{"compound": "O interstitial in low-density amorphous InGaZnO4 (5.24 g/cm³)", "system": "at a site where it rests at charge 0 as a peroxide ion, with O bonded to Ga at 1.91 Å, Ga at 1.95 Å, and O bonded to In at 2.17 Å", "method": "HSE06", "remark": "a learned potential made the glass; not checked against measurements, and a related check on crystals missed; one site in one model", "(0/-2) defect level above the top of the valence band [eV]": 1.62}
{"compound": "Cu", "space_group": "Fm-3m", "system": "interstitial He, another low site, He next to 6 Cu, 1.79 Å from the nearest ideal Cu site", "method": "r2SCAN", "d_min(He-Cu) [Å]": 2.00}
{"compound": "GaAs (F-43m) at a substitutional Sn doping level of 6.9×10²⁰ cm⁻³ (Ga-site dopant fraction x = 3.12%)", "system": "periodic array of neutral dopants, at the undoped r2SCAN lattice, no spin-orbit coupling", "method": "HSE06 on r²SCAN geometries", "remark": "this method missed its lab check; the sampled k-points may miss some valleys", "EF − EV [eV]": 1.950, "increase in the optical gap ΔEg,opt [eV]": 0.701, "m*_opt (electrons) [mₑ]": 0.201, "unscreened plasma energy ħω_p [eV]": 2.17}
{"compound": "intermediate of the gas-phase ligand exchange Al(N(CH3)2)3 + Al(CH3)3 → Al(N(CH3)2)2(CH3) + Al(N(CH3)2)(CH3)2", "system": "singlet, with both the old and the new bonds", "method": "ωB97M-V//ωB97X-D3(BJ)", "remark": "not checked against measurements", "enthalpy relative to the separated reactants at 298 K [kJ/mol]": -148.5}